DFT results

Q: What does DFT (PBE) give for AcOs<sub>2</sub>P<sub>2</sub> in I4/mmm, No. 139?
A: The ρ is 11.62 g/cm³, the ΔE vs. competing phases is 21 meV/atom, the E<sub>coh</sub> per atom is 6.23 eV/atom and the DOS at E<sub>F</sub> is 0.63 per eV per atom.

Task: estimate the DFT (r2SCAN) result for LiSbS2 in Pnma.
Answer: ρ 3.57 g/cm³, ΔE vs. competing phases -14 meV/atom and E<sub>coh</sub> per atom 3.30 eV/atom

Q: What does DFT (r2SCAN) give for inverse perovskite Ca<sub>3</sub>PbO?
A: The ρ is 5.04 g/cm³ and the E<sub>coh</sub> per atom is 4.15 eV/atom.

Q: What does DFT (r2SCAN) give for Fe<sub>3</sub>TiO<sub>6</sub> in R3, No. 146?
A: The ρ is 5.10 g/cm³ and the E<sub>coh</sub> per atom is 5.69 eV/atom.

Task: estimate the DFT (PBE) result for YNiIn2 in Cmcm.
Answer: ρ 7.44 g/cm³, ΔE vs. competing phases -14 meV/atom, E<sub>coh</sub> per atom 3.85 eV/atom and DOS at E<sub>F</sub> 0.46 per eV per atom

Task: estimate the DFT (r2SCAN) result for AlSbO<sub>4</sub> in Cmmm, No. 65.
Answer: ρ 5.77 g/cm³, ΔE vs. competing phases 7 meV/atom and E<sub>coh</sub> per atom 5.22 eV/atom

Q: What does r²SCAN+U give for Na<sub>2</sub>VIO<sub>7</sub> in Pmna, No. 53?
A: The ρ is 3.34 g/cm³.

Q: What does DFT (PBE) give for V<sub>2</sub>MoB<sub>6</sub> in P6/mmm, No. 191?
A: The ρ is 5.92 g/cm³, the ΔE vs. competing phases is 57 meV/atom, the E<sub>coh</sub> per atom is 6.65 eV/atom and the DOS at E<sub>F</sub> is 0.41 per eV per atom.

Task: estimate the DFT (PBE) result for Cs<sub>2</sub>KInBi<sub>2</sub> in Ibam, No. 72.
Answer: ρ 4.86 g/cm³ and E<sub>coh</sub> per atom 2.02 eV/atom

Q: What does DFT (r2SCAN) give for Sb2O2S in I4/mmm?
A: The ρ is 6.36 g/cm³, the ΔE vs. competing phases is 167 meV/atom and the E<sub>coh</sub> per atom is 3.62 eV/atom.

Q: What does DFT (r2SCAN) give for AgP2O6 in Pbam?
A: The ρ is 3.29 g/cm³, the ΔE vs. competing phases is -1 meV/atom and the E<sub>coh</sub> per atom is 4.74 eV/atom.

Task: estimate the r²SCAN+U result for FeVO<sub>4</sub> in C222<sub>1</sub>, No. 20.
Answer: ρ 2.25 g/cm³ and ΔE vs. competing phases 60 meV/atom
Experimentally, FeVO4 (P-1) has a density of 3.6 g/cm³.

Task: estimate the DFT (r2SCAN) result for Ba<sub>2</sub>La<sub>2</sub>Cu<sub>2</sub>ZnSiO<sub>10</sub> in Cc, No. 9.
Answer: ρ 6.25 g/cm³ and E<sub>coh</sub> per atom 5.57 eV/atom

Task: estimate the DFT (r2SCAN) result for TiMoReB<sub>6</sub> in R3m, No. 160 (no spin).
Answer: ρ 8.28 g/cm³, E<sub>coh</sub> per atom 6.68 eV/atom and DOS at E<sub>F</sub> 0.26 per eV per atom

Q: What does DFT (r2SCAN) give for BeThO<sub>3</sub> in Pm-3m, No. 221?
A: The ρ is 9.94 g/cm³, the ΔE vs. competing phases is 395 meV/atom and the E<sub>coh</sub> per atom is 6.96 eV/atom.

Q: What does DFT (PBE) give for Cs2Cr7As6 in C2/m?
A: The ρ is 5.51 g/cm³, the ΔE vs. competing phases is 16 meV/atom, the E<sub>coh</sub> per atom is 3.43 eV/atom and the DOS at E<sub>F</sub> is 0.49 per eV per atom.